Computed values

When polar o-ZrO₂ with 3.12% of the cations replaced by Ca and 1.56% of the O sites left vacant as compensation (zero external stress, random alloy modelled by one Zr₃₁CaO₆₃ SQS) is calculated with r²SCAN+rVV10, the effective coordination number of Ca is 6.0, the mean bond length of Ca is 2.301 Å, the effective coordination number of Zr is 6.7, the mean bond length of Zr is 2.143 Å, the effective coordination number of O is 3.4 and the mean bond length of O is 2.144 Å.
When the gas-phase dissociative ionization e⁻ + GeMe3(iPr) → GeMe2(iPr) + CH3⁺ + 2 e⁻ is calculated with PBE0-D3(BJ)//ωB97X-D3(BJ) (remark: not checked against measurements), the thermochemical threshold energy at 0 K is 13.33 eV.
When the gas-phase reaction AlH2Cl → AlHCl + H is calculated with optB88-vdW//PBE0-D3(BJ) (remark: not checked against measurements), the reaction enthalpy at 298 K is 340.0 kJ/mol.
We ran r²SCAN+rVV10 on Pd_5 cluster adsorbed on Cu(100) (most stable cluster geometry obtained, surface reaction not included) (remark: this method missed its lab check; a larger cell may hold a lower, longer shape; rests on an intact structure that is metastable against reacting with the surface; this method wrongly makes the bulk metal magnetic) and found that its energy per atom relative to the bulk metal is 0.19 eV.
We ran transition-state theory on RPBE//r²SCAN+rVV10 on the reaction O-Co(C5H5)* + H2O + H2O → O-Co(OH)* + CpH + H2O (co-reactant's ligand exchange; following O-H* + CoCp2 → O-Co(C5H5)* + CpH; the grafted Co is bonded to one O and one OH of the surface) on hydroxylated (101) surface of α-cristobalite SiO₂, 4.9 OH nm⁻², all single silanols (1.63 nm² supercell) (remark: r2SCAN+rVV10 missed its lab check on barriers; a spin crossing wasn't calculated; the products lie above the transition state; the reference surface isn't in its lowest form; the reference surface relaxed to a lower form) and found that its log10 of the rate constant of crossing the barrier in s⁻¹ (from the adsorbed state, 100 °C) is -3.5, its log10 of the rate constant of crossing the barrier in s⁻¹ (from the adsorbed state, 200 °C) is -0.5, its log10 of the rate constant of crossing the barrier in s⁻¹ (from the adsorbed state, 300 °C) is 1.5 and its log10 of the rate constant of crossing the barrier in s⁻¹ (from the adsorbed state, 400 °C) is 2.8.
We ran ωB97M-V/SMD//B3LYP-D4 on the aqueous reaction H2O2 + Ti(OH)3(OHf(OH)3) → Hf(OH)3(OOH) + Ti(OH)4 (undissociated molecules at 1 mol/L in pure water, no explicit solvent) (remark: checked against only a few measurements) and found that its Gibbs energy of reaction at 25 °C is 11.7 kJ/mol and its electronic energy of reaction is 26.5 kJ/mol.
We ran B2GP-PLYP-D3(BJ)//ωB97X-D3(BJ) on the gas-phase dissociative electron attachment e⁻ + CF3CF=CHF → CF3CCHF⁻ + F (parent molecule: (Z)-1,2,3,3,3-pentafluoropropene) (remark: not checked against measurements) and found that its thermochemical threshold energy at 0 K is 2.50 eV.
When a Ga atom (bonded to 5 O at 1.88 to 2.05 Å) in amorphous InGaZnO₄ cooled from the melt at 3 K/ps (pristine, quenched model 8) is calculated with r²SCAN (remark: such values missed their lab check; a learned potential made the glass), the quadrupole coupling C_Q of ⁷¹Ga is 25.5 MHz and the field-gradient asymmetry η is 0.21.
When substitutional Ga at the Ti site 1.3 Å below the Al-terminated γ-TiAl(110) surface (indexed on the four-atom unit cell) is calculated with rev-vdW-DF2, the height of Ga above the clean surface's top atoms is -0.90 Å, the displacement of Ga from the lattice site is 0.41 Å, the distance from Ga to the nearest Al is 2.70 Å, the distance from Ga to the nearest Ti is 2.75 Å, the Bader charge of Ga is -0.95 e and the largest displacement of a host atom is 0.14 Å.
We ran PBE0-D3(BJ)//ωB97X-D3(BJ) on the gas-phase ligand exchange VCl4 + Al(CH3)3 → V(CH3)Cl3 + Al(CH3)2Cl (remark: not checked against measurements) and found that its reaction enthalpy at 298 K is -47.6 kJ/mol.
When V on Si's site at the C core of the basal 90° Shockley partial in SiC in P63mc (4H polytype, Burgers vector 1/3⟨1-100⟩, line along ⟨11-20⟩, glide plane (0001), core structure: glide set, with the double-period reconstruction, one defect per 12.3 Å of line) is calculated with r²SCAN, the distance from V to its nearest atom (at the core, charge 0) is 1.91 Å, the Löwdin charge of V (at the core, charge 0) is 1.12 e, the Hirshfeld moment of V (at the core, charge 0) is 0.96 μB, the distance of its best site from the core's centre (charge 0) is 0.7 Å and the excess Voronoi volume of its best site in the clean core (charge 0) is 5.9 %.
We ran harmonic transition-state theory on rev-vdW-DF2 on the dissociation of adsorbed CHC(CH)NCH into adsorbed CHCCH and HCN on the Si-terminated CoSi₂(111) surface (remark: this method missed its lab check on barriers) and found that its log10 of the forward rate constant in s⁻¹ (200 °C) is 4.2, its log10 of the forward rate constant in s⁻¹ (300 °C) is 5.8, its log10 of the forward rate constant in s⁻¹ (400 °C) is 6.9 and its log10 of the backward rate constant in s⁻¹ (300 °C, per site at unit coverages) is 6.3.